(NH4)6Zn6RhF21 (space group R-3)
functional: r²SCAN+rVV10
E_f: -1.5 eV/atom

AlSi4C4N (space group Pmn21)
functional: r²SCAN+rVV10
E_f: -0.6 eV/atom

rock-salt titanium(IV) carbide (space group Fm-3m), spin-orbit: if heavy
functional: isotropic Eliashberg theory in r²SCAN
Tc from the isotropic Eliashberg equations using r2SCAN with any SOC correction applied: 0.0 K

D019 Ti3Ga (space group P63/mmc)
functional: r2SCAN meta-GGA
mass density: 5.48 g/cm^3
energy relative to competing phases: -1 meV/atom
cohesive energy: 4.57 eV/atom
N(EF): 0.60 per eV per atom